{"formula": "Na4MgCo2O7", "sg": "C2", "xc": "r2SCAN+U", "density ρ [g/cm3]": 3.00, "formation energy with respect to competing phases [meV per atom]": 121}
{"formula": "GdNbReB6", "sg": "Pmma", "xc": "DFT-r2SCAN", "density ρ [g/cm3]": 9.19, "cohesive energy Ec [eV atom⁻¹]": 6.79, "electronic density of states at the Fermi level N(EF) [per eV per atom]": 0.22}
{"formula": "La2Co7O2S8", "sg": "P-4m2", "xc": "DFT-r2SCAN", "density ρ [g/cm3]": 4.66, "formation energy with respect to competing phases [meV per atom]": 45, "cohesive energy Ec [eV atom⁻¹]": 4.94}
{"formula": "lithium cobalt silicate", "sg": "Pmn2_1", "xc": "DFT-PBE", "density ρ [g/cm3]": 3.29, "formation energy with respect to competing phases [meV per atom]": 57, "cohesive energy Ec [eV atom⁻¹]": 5.23}
{"formula": "GdPd4", "sg": "I4/m", "xc": "DFT-r2SCAN", "density ρ [g/cm3]": 11.32, "formation energy with respect to competing phases [meV per atom]": 65, "cohesive energy Ec [eV atom⁻¹]": 4.70, "electronic density of states at the Fermi level N(EF) [per eV per atom]": 0.39}
{"formula": "Ni6Ge2P", "sg": "P-6", "xc": "DFT-r2SCAN", "density ρ [g/cm3]": 8.41, "formation energy with respect to competing phases [meV per atom]": 42, "cohesive energy Ec [eV atom⁻¹]": 4.68, "electronic density of states at the Fermi level N(EF) [per eV per atom]": 0.23}
{"formula": "Er7Os2Po2", "sg": "Imm2", "xc": "DFT-r2SCAN", "density ρ [g/cm3]": 11.12, "electronic density of states at the Fermi level N(EF) [per eV per atom]": 0.475}
{"formula": "Li2Ti3O6", "sg": "C2/m", "xc": "DFT-r2SCAN", "density ρ [g/cm3]": 3.84, "formation energy with respect to competing phases [meV per atom]": 63, "cohesive energy Ec [eV atom⁻¹]": 6.07, "electronic density of states at the Fermi level N(EF) [per eV per atom]": 0.27}
{"formula": "YB6C2", "sg": "Cmmm", "xc": "DFT-r2SCAN", "density ρ [g/cm3]": 3.30, "formation energy with respect to competing phases [meV per atom]": 156, "cohesive energy Ec [eV atom⁻¹]": 6.52, "electronic density of states at the Fermi level N(EF) [per eV per atom]": 0.17}
{"formula": "Y2FeGe6", "sg": "Amm2", "xc": "DFT-r2SCAN", "density ρ [g/cm3]": 6.30, "formation energy with respect to competing phases [meV per atom]": 83, "cohesive energy Ec [eV atom⁻¹]": 4.41, "electronic density of states at the Fermi level N(EF) [per eV per atom]": 0.35}
{"formula": "Lu5AgSe8", "sg": "C2/m", "xc": "r2SCAN+rVV10", "density ρ [g/cm3]": 7.54, "cohesive energy Ec [eV atom⁻¹]": 5.25}
{"formula": "Sc12Ni3Zn4", "sg": "R3", "xc": "DFT-PBE", "density ρ [g/cm3]": 4.26, "formation energy with respect to competing phases [meV per atom]": 72, "cohesive energy Ec [eV atom⁻¹]": 3.85, "electronic density of states at the Fermi level N(EF) [per eV per atom]": 0.41}
{"formula": "LiLuOF2", "sg": "Pnma", "xc": "DFT-r2SCAN", "density ρ [g/cm3]": 6.66, "cohesive energy Ec [eV atom⁻¹]": 5.81}
{"formula": "CuHf2N2", "sg": "I4/mmm", "case": "no spin", "xc": "DFT-r2SCAN", "density ρ [g/cm3]": 12.40, "cohesive energy Ec [eV atom⁻¹]": 6.61, "electronic density of states at the Fermi level N(EF) [per eV per atom]": 0.228}
{"formula": "ReTcCoP", "sg": "I-4", "xc": "DFT-r2SCAN", "density ρ [g/cm3]": 12.42, "formation energy with respect to competing phases [meV per atom]": 144, "cohesive energy Ec [eV atom⁻¹]": 5.74, "electronic density of states at the Fermi level N(EF) [per eV per atom]": 0.58}
{"formula": "CdSb2O6", "sg": "P-31m", "xc": "DFT-PBE", "density ρ [g/cm3]": 6.21, "formation energy with respect to competing phases [meV per atom]": -68, "cohesive energy Ec [eV atom⁻¹]": 4.09}
{"formula": "Sc2ZnGa", "sg": "Amm2", "xc": "DFT-r2SCAN", "density ρ [g/cm3]": 4.84, "formation energy with respect to competing phases [meV per atom]": 41, "cohesive energy Ec [eV atom⁻¹]": 3.61, "electronic density of states at the Fermi level N(EF) [per eV per atom]": 0.66}
{"formula": "LiCo6P4", "sg": "P-6m2", "xc": "DFT-r2SCAN", "density ρ [g/cm3]": 6.67, "cohesive energy Ec [eV atom⁻¹]": 4.51, "electronic density of states at the Fermi level N(EF) [per eV per atom]": 0.34}
{"formula": "Mn(OH)3·H2O", "sg": "Pc", "xc": "r2SCAN+rVV10", "density ρ [g/cm3]": 2.94, "formation energy with respect to competing phases [meV per atom]": 43, "cohesive energy Ec [eV atom⁻¹]": 3.95}
{"formula": "Lu2Sc2Hf3O12", "sg": "P-1", "xc": "DFT-PBE", "density ρ [g/cm3]": 8.20, "formation energy with respect to competing phases [meV per atom]": 11, "cohesive energy Ec [eV atom⁻¹]": 7.36}
{"formula": "Na2NiFeO4", "sg": "Pc", "xc": "r2SCAN+U", "density ρ [g/cm3]": 4.55}
{"formula": "CsTlPb2F6", "sg": "Fm-3m", "xc": "DFT-PBE", "density ρ [g/cm3]": 6.18, "formation energy with respect to competing phases [meV per atom]": 41, "cohesive energy Ec [eV atom⁻¹]": 3.83}
{"formula": "PbCl2-type barium bromide chloride", "sg": "Pnma", "xc": "r2SCAN+rVV10", "density ρ [g/cm3]": 4.54, "formation energy with respect to competing phases [meV per atom]": -21, "cohesive energy Ec [eV atom⁻¹]": 4.50, "experimental value": "BaBrCl (Pnma): density 4.5 g/cm³ (Eu-doped)"}
{"formula": "cubic NH4MnF3", "sg": "P-43m", "xc": "r2SCAN+rVV10", "density ρ [g/cm3]": 2.91, "cohesive energy Ec [eV atom⁻¹]": 3.86, "experimental value": "NH4MnF3 (cubic perovskite, Pm-3m): density 2.76 g/cm³ (pycnometry)"}
{"formula": "Pb2MnReO6", "sg": "P2/c", "xc": "r2SCAN+U", "density ρ [g/cm3]": 9.44, "formation energy with respect to competing phases [meV per atom]": 10}
{"formula": "BeAl2S4", "sg": "I-42m", "xc": "r2SCAN+rVV10", "density ρ [g/cm3]": 2.39, "formation energy with respect to competing phases [meV per atom]": -1, "cohesive energy Ec [eV atom⁻¹]": 4.64}
{"formula": "TiTaFe3Si", "sg": "P6_3mc", "xc": "DFT-r2SCAN", "density ρ [g/cm3]": 9.08, "formation energy with respect to competing phases [meV per atom]": 9, "cohesive energy Ec [eV atom⁻¹]": 5.64, "electronic density of states at the Fermi level N(EF) [per eV per atom]": 0.37}
{"formula": "2H-WSe2", "sg": "P63/mmc", "xc": "r2SCAN+D4", "density ρ [g/cm3]": 8.37, "formation energy with respect to competing phases [meV per atom]": 22, "experimental value": "density 9.2 g/cm³"}
{"formula": "BaAu2O4", "sg": "Fmmm", "case": "no spin", "xc": "r2SCAN+rVV10", "density ρ [g/cm3]": 8.26, "cohesive energy Ec [eV atom⁻¹]": 4.17}
{"formula": "ordered LiI0.75Br0.25", "sg": "I-42m", "xc": "r2SCAN+rVV10", "density ρ [g/cm3]": 3.35, "formation energy with respect to competing phases [meV per atom]": 10, "cohesive energy Ec [eV atom⁻¹]": 2.98}
{"formula": "ZnNi5O8", "sg": "P1", "xc": "r2SCAN+U", "density ρ [g/cm3]": 5.88, "formation energy with respect to competing phases [meV per atom]": 28, "electronic density of states at the Fermi level N(EF) [per eV per atom]": 0.05}
{"formula": "NaCu2CmF8", "sg": "I422", "xc": "DFT-r2SCAN", "density ρ [g/cm3]": 5.91, "formation energy with respect to competing phases [meV per atom]": -3, "cohesive energy Ec [eV atom⁻¹]": 4.49}